DFT results

Q: What does r2SCAN+SOC give for a neutral C-site vacancy (V_C) (site 1 of 3) in Zr8C4O3 (space group #12) (vs. pure elements, 30 atoms/cell) (remark: doubtful: it includes the strain energy of another functional's geometry)?
A: The energy of formation is 3.35 eV.

Q: What does r2SCAN+D4 give for a neutral Se-on-Te antisite (site 3 of 5) in Sb4SeTe5 (space group Cm) (30-atom cell, from the pure elements) (remark: doubtful: it includes the strain energy of another functional's geometry)?
A: The energy of formation is -0.28 eV.

Task: estimate the r2SCAN+SOC result for neutral Au on the Pd site (Au_Pd) (site 3 of 3) in Pd5Au intermetallic (space group #12) (36-atom supercell, Au-rich conditions) (remark: doubtful: it includes the strain energy of another functional's geometry).
Answer: energy of formation -0.22 eV

Q: What does GGA-PBEsol give for a neutral Zn-site vacancy (V_Zn) (site 2 of 2) in Ag12Zn3Ga intermetallic (space group #123) (vs. pure elements, 32 atoms/cell)?
A: The energy of formation is 0.89 eV.

Task: estimate the GGA-PBEsol result for a neutral Ta vacancy in Ta2Nb5 (space group C2/m) (28-atom cell, Nb-rich).
Answer: energy of formation 3.13 eV

Q: What does DFT-LDA give for neutral Co on the Pd site (Co_Pd) in delafossite PdCoO2 (vs. pure elements, 28 atoms/cell) (remark: doubtful: it includes the strain energy of another functional's geometry)?
A: The energy of formation is 0.74 eV.

Task: estimate the r2SCAN+SOC result for a neutral Ti-site vacancy (V_Ti) in TiMo2Pt intermetallic (space group #131) (vs. pure elements, 32 atoms/cell) (remark: doubtful: it includes the strain energy of another functional's geometry).
Answer: energy of formation 2.37 eV

Q: What does GGA-PBEsol give for a neutral Y vacancy (site 3 of 3) in Y2Se3 (space group C2/m) (30-atom cell, Y-rich)?
A: The energy of formation is 7.35 eV.

Task: estimate the HSE06 hybrid DFT result for a neutral native H interstitial (H_i) in CsH2N (space group #1) (vs. pure elements, 52 atoms/cell) (remark: doubtful: it includes the strain energy of another functional's geometry).
Answer: energy of formation 0.69 eV

Task: estimate the r2SCAN meta-GGA result for neutral Nb on the Ta site (Nb_Ta) in tantalum niobium carbide (TaNb5C3) (space group #146) (vs. pure elements, 36 atoms/cell).
Answer: energy of formation 0.17 eV

Task: estimate the r2SCAN meta-GGA result for a neutral native O interstitial (O_i) in radium calcium platinum oxide (Ra2CaPtO6) (space group #225) (vs. pure elements, 40 atoms/cell).
Answer: energy of formation 3.26 eV

Task: estimate the r2SCAN+D3(BJ) result for a neutral C interstitial in Au6Cu (space group P4/mmm) (28-atom cell, Cu-rich) (remark: doubtful).
Answer: energy of formation 3.62 eV